DFT results

According to r2SCAN, ZnTa4S8 in F-43m has a cohesive energy with spin-orbit coupling of 5.40 eV/atom.

According to r2SCAN+rVV10, IrV2S6 in P-1 has a cohesive energy with spin-orbit coupling of 4.72 eV/atom.

At the r2SCAN level, KHf2(PO4)3 in R-3c shows a cohesive energy with spin-orbit coupling of 6.17 eV/atom.

At the r2SCAN level, ZnWO3F2 in Cmcm shows a cohesive energy with spin-orbit coupling of 5.17 eV/atom.

At the r2SCAN level, Na2LiIrH6 in P-3m1 shows a cohesive energy with spin-orbit coupling of 2.91 eV/atom.

According to r2SCAN+rVV10, K2TaCl6 in I4/mmm has a cohesive energy with spin-orbit coupling of 3.89 eV/atom.

According to r2SCAN, Hf2ON2 in P1 has a cohesive energy with spin-orbit coupling of 7.35 eV/atom.

At the r2SCAN level, α-OsP4 in P21/c shows a cohesive energy with spin-orbit coupling of 4.71 eV/atom.

According to r2SCAN, CaHfTi2O7 in P-1 has a cohesive energy with spin-orbit coupling of 6.91 eV/atom.

According to r2SCAN, MgOs2O6 in P42/mnm has a cohesive energy with spin-orbit coupling of 5.40 eV/atom.

At the r2SCAN level, Rb5Hf2F13 in C2/m shows a cohesive energy with spin-orbit coupling of 4.98 eV/atom.

According to r2SCAN+rVV10, C20H30Cl2O2P2Pt in P-1 has a cohesive energy with spin-orbit coupling of 4.55 eV/atom.

At the r2SCAN+rVV10 level, KOsH2Cl8 in P-1 shows a cohesive energy with spin-orbit coupling of 2.97 eV/atom.

At the r2SCAN level, CaHf(SO4)3 in R3c shows a cohesive energy with spin-orbit coupling of 5.17 eV/atom.

At the r2SCAN level, Mg2TaN3 in Cmc21 shows a cohesive energy with spin-orbit coupling of 5.49 eV/atom.

At the r2SCAN+rVV10 level, HfTiS4 in P2/m shows a cohesive energy with spin-orbit coupling of 5.55 eV/atom.

At the r2SCAN level, KTaS5 in P21/c shows a cohesive energy with spin-orbit coupling of 4.24 eV/atom.

According to r2SCAN, Ca4HfN4 in P-1 has a cohesive energy with spin-orbit coupling of 5.08 eV/atom.

According to r2SCAN, Rb2Na2OsO6 in C2/m has a cohesive energy with spin-orbit coupling of 4.10 eV/atom.

According to r2SCAN+rVV10, Rb2NaIrCl6 in P-3m1 has a cohesive energy with spin-orbit coupling of 3.43 eV/atom.

According to r2SCAN, LiHfIrSi in F-43m has a cohesive energy with spin-orbit coupling of 5.53 eV/atom.

According to r2SCAN, K2Pt(CN)6 in P-31m has a cohesive energy with spin-orbit coupling of 5.43 eV/atom.

According to r2SCAN, RuTa2(P2O7)3 in P21/c has a cohesive energy with spin-orbit coupling of 5.76 eV/atom.

According to r2SCAN, KAlWO5 in C2/c has a cohesive energy with spin-orbit coupling of 5.88 eV/atom.

At the r2SCAN level, Hf2IrN2 in I4/mmm shows a cohesive energy with spin-orbit coupling of 7.16 eV/atom.

At the r2SCAN level, Ca3CrTa3N8 in R-3m shows a cohesive energy with spin-orbit coupling of 6.01 eV/atom.

At the r2SCAN level, YHfIrO6 in P-31c shows a cohesive energy with spin-orbit coupling of 6.33 eV/atom.

According to r2SCAN, Ta2NbO6 in P42/mnm has a cohesive energy with spin-orbit coupling of 7.10 eV/atom.

At the r2SCAN level, LiTaF6 in Fm-3m shows a cohesive energy with spin-orbit coupling of 5.28 eV/atom.

According to r2SCAN+rVV10, alpha-WCl6 has a cohesive energy with spin-orbit coupling of 3.35 eV/atom.

At the r2SCAN level, Mg3IrH5 in C2 shows a cohesive energy with spin-orbit coupling of 2.95 eV/atom.

According to r2SCAN, HfRuZn4 in F-43m has a cohesive energy with spin-orbit coupling of 3.38 eV/atom.